DD-RSH-CAM gives La-site Eu in rhombohedral lanthanum gallate (1 out of 8) a computed gap between filled and empty levels of 6.805 eV, a net spin moment of the cell of 6 μB and a largest spin moment on one atom of 5.997 μB.
HSE06 predicts that Zr-site Ir in dizirconium silicide (Zr₂Si) in #140 (1 out of 16) (remark: doubtful: it includes the strain energy of another functional's geometry) has a substitution energy of 0.75 eV.
vdW-DF predicts that Nb-site Cu in A15 niobium-tin in #223 (1 out of 24) (remark: doubtful: it includes the strain energy of another functional's geometry) has a substitution energy of 0.51 eV.
WC predicts that a La₂ZnPtO₆(112̄0) slab in #148 (thickness t = 8.5 Å) has an electron affinity of 4.58 eV.
r2SCAN gives SrSc₂S₄ in #63 a mean electron mass of 0.58 m_e.
HSE06 predicts that Y-site Pb in CaY₂O₄ in #227 (1 out of 16) has a computed widest gap near the Fermi level of 2.722 eV, a computed gap between filled and empty levels of 1.078 eV, a net spin moment of the cell of 1 μB and a largest spin moment on one atom of 0.218 μB.
r2SCAN predicts that neutral interstitial Sn in Mg₆CoSn₂ in #189 (27-atom cell, chemical potentials of the pure elements) (remark: doubtful: it includes the strain energy of another functional's geometry) has a defect formation energy of 0.73 eV.
PBEsol gives the (110) surface of HfTa4Nb5 in P4/mmm (9.3 Å film) a work function of 4.68 eV.